tetragonal Ga2S2Te (I41md) by DFT-PBEsol → theoretical smallest direct gap 2.111 eV
rhombohedral ruthenium aluminide (RuAl) (R-3m) by PET-OMat-S (machine-learned potential) → energy relative to the P213 structure 102.8 meV/atom